DFT results

## hexagonal ordered Ta0.25Nb0.75BeB [P-6m2]
DFT (r2SCAN) results
D_calc: 7.45 g/cm^3
formation energy ΔE_cp relative to the most competing phases: 0 meV per atom
E_coh: 6.32 eV atom⁻¹
DOS at the Fermi level: 0.07 per eV per atom

## hexagonal PtRh2La3 [P6_3/mcm]
DFT (r2SCAN) results
D_calc: 8.89 g/cm^3
formation energy ΔE_cp relative to the most competing phases: 19 meV per atom
E_coh: 5.67 eV atom⁻¹
DOS at the Fermi level: 0.62 per eV per atom

## Ag17Pt4Se11 [P-3], no spin
r2SCAN+rVV10 results
D_calc: 9.20 g/cm^3
E_coh: 3.55 eV atom⁻¹
DOS at the Fermi level: 0.16 per eV per atom

## tetragonal AlCu9Li4As2Cl2 [P4mm]
DFT (r2SCAN) results
D_calc: 5.51 g/cm^3
formation energy ΔE_cp relative to the most competing phases: 32 meV per atom
E_coh: 3.59 eV atom⁻¹
DOS at the Fermi level: 0.16 per eV per atom

## orthorhombic Zn2NiMnHfGe4 [Amm2]
DFT (r2SCAN) results
D_calc: 7.34 g/cm^3
formation energy ΔE_cp relative to the most competing phases: 57 meV per atom
E_coh: 3.89 eV atom⁻¹
DOS at the Fermi level: 0.16 per eV per atom

## triclinic GaNi5Ti6 [P-1]
DFT (r2SCAN) results
D_calc: 6.53 g/cm^3
formation energy ΔE_cp relative to the most competing phases: 40 meV per atom
E_coh: 4.91 eV atom⁻¹
DOS at the Fermi level: 0.74 per eV per atom

## cubic germanium ditelluride [Pa-3]
vdW-DF3-opt2 results
D_calc: 5.90 g/cm^3
formation energy ΔE_cp relative to the most competing phases: 77 meV per atom
DOS at the Fermi level: 0.17 per eV per atom

## orthorhombic IrGa2O6 [P2_12_12]
DFT (r2SCAN) results
D_calc: 7.75 g/cm^3
E_coh: 4.69 eV atom⁻¹

## AlHTe [C2/m]
r2SCAN+rVV10 results
D_calc: 4.02 g/cm^3
formation energy ΔE_cp relative to the most competing phases: -1 meV per atom
E_coh: 3.19 eV atom⁻¹

## orthorhombic CoMn2Ge [Imm2]
DFT (r2SCAN) results
D_calc: 7.65 g/cm^3
E_coh: 3.90 eV atom⁻¹
DOS at the Fermi level: 0.561 per eV per atom

## triclinic LiAl(SO3)2·10H2O [P1]
r2SCAN+rVV10 results
D_calc: 2.00 g/cm^3

## scandium orthoaluminate perovskite [Pnma]
DFT (r2SCAN) results
D_calc: 4.29 g/cm^3
formation energy ΔE_cp relative to the most competing phases: 15 meV per atom
E_coh: 6.80 eV atom⁻¹
experiment: density = 4.28 g/cm³ (perovskite)

## monoclinic CoCu2SbO5 [C2/c]
r2SCAN+U+rVV10 results
D_calc: 5.88 g/cm^3
formation energy ΔE_cp relative to the most competing phases: 107 meV per atom

## AlSe [P63/mmc]
r2SCAN+rVV10 results
D_calc: 3.51 g/cm^3
E_coh: 4.04 eV atom⁻¹

## trigonal Zn2MnP2 [P-3m1]
r2SCAN+rVV10 results
D_calc: 4.94 g/cm^3
E_coh: 3.08 eV atom⁻¹

## rhombohedral Ti8C5 [R-3m]
DFT (r2SCAN) results
D_calc: 4.58 g/cm^3
formation energy ΔE_cp relative to the most competing phases: 21 meV per atom
E_coh: 6.66 eV atom⁻¹
DOS at the Fermi level: 0.34 per eV per atom